Computed values

With r²SCAN+rVV10, we obtain for wurtzite AlN with 8.33% Ti on the cation sublattice and 8.33% C on the anion sublattice (stress-free, one quasi-random Al44Ti4C4N44 cell) a mean basal-plane Born effective charge of C (⊥ c) of -2.51 e and an average Born effective charge of C along the c axis of -3.19 e.

With r²SCAN+rVV10, we obtain for P21/c Hf0.5Zr0.5O2 with 6.25% of the cations replaced by C (stress-free, one quasi-random Hf15Zr15C2O64 cell) an average Born effective charge of C of 2.67 e, an average Born effective charge of Hf of 5.13 e, an average Born effective charge of Zr of 5.21 e and an average Born effective charge of O of -2.51 e.

Calculations on P21/c ZrO2 with 3.12% of the cations replaced by C (stress-free, one quasi-random Zr31CO64 cell) with r²SCAN+rVV10 yield an average Born effective charge of C of 2.67 e, an average Born effective charge of Zr of 5.27 e and an average Born effective charge of O of -2.60 e.

Calculations on polar orthorhombic HfO2 (space group 29) with a cation-site C fraction of 3.12% (stress-free, one quasi-random Hf31CO64 cell) with r²SCAN+rVV10 yield an average Born effective charge of C of 2.53 e, an average Born effective charge of Hf of 5.18 e and an average Born effective charge of O of -2.55 e.